In4Sn (P4/nbm), (100) surface, 12.9 Å film by PET-OMAD-S (machine-learned potential) => E_surf 0.5 J/m²
Mn2AsSb (P-6m2), (11-20) surface, 5.6 Å film by MACE-MPA-0 (machine-learned potential) => E_surf 1.0 J/m²
tetragonal Sc₄In₂O (No. 139), (001) facet, t_film = 7.5 Å by SevenNet-0 (machine-learned potential) => E_surf 0.6 J/m²
orthorhombic Ga₃N₂P (No. 36), (110) facet, t_film = 10.2 Å by DFT (r2SCAN) => E_surf 1.1 J/m²